Calculated properties

According to DD-PBE0 on HSE06 geometries, the chlorine-titanium pair (Cl_C–Ti_Si) in 4H-CSi (4H polytype, charge +2, spin 1/2, on the quasi-cubic site of C and the quasi-cubic site of Si, about Cs symmetry, nucleus: C with 3 Si at 1.83 to 1.88 Å and 1 Ti at 1.96 Å, 1.96 Å from the atom with the most spin) has an isotropic ¹³C hyperfine coupling constant of -8.38 MHz, a dipolar ¹³C hyperfine coupling constant T (A∥ = a_iso + 2T) of 0.74 MHz and a N↑ − N↓ in the atom's Voronoi cell of -0.010 electrons.
According to PBEsol on HSE06 geometries, Au on C's site in C (Fd-3m) (charge -1, spin 1, about C3v symmetry, nucleus: C with 4 C at 1.51 to 1.55 Å, 3.99 Å from the atom with the most spin, mean of 3 alike) has an isotropic ¹³C hyperfine coupling constant of 10.7 MHz, a dipolar ¹³C hyperfine coupling constant T (A∥ = a_iso + 2T) of 1.21 MHz and a N↑ − N↓ in the atom's Voronoi cell of 0.019 electrons.
At the HSE06 level, C on O's site next to Ca on Zr's site in monoclinic ZrO2 (P21/c) (charge -1, spin 1/2, on the O site with 3 Zr at a mean 2.09 Å, about C1 symmetry, nucleus: C with 1 O at 1.44 Å and 2 Zr at 2.15 to 2.25 Å, part of the defect and with the most spin) shows an isotropic ¹³C hyperfine coupling constant of 75.5 MHz, a dipolar ¹³C hyperfine coupling constant T (A∥ = a_iso + 2T) of 61.4 MHz, a N↑ − N↓ in the atom's Voronoi cell of 0.698 electrons, a net s-electron spin within the atom's projector augmented-wave sphere of 0.022 electrons and a p-projected spin magnetization within the atom's PAW sphere of 0.333 electrons.
According to PBEsol on HSE06 geometries, the carbon-oxygen pair (C_N–O_N) in h-BN (P63/mmc) (at the measured lattice, charge +1, spin 1/2, about Cs symmetry, nucleus: C with 3 B at 1.49 to 1.52 Å, part of the defect and with the most spin) has an isotropic ¹³C hyperfine coupling constant of 19.1 MHz, a dipolar ¹³C hyperfine coupling constant T (A∥ = a_iso + 2T) of 44.1 MHz and a N↑ − N↓ in the atom's Voronoi cell of 0.487 electrons.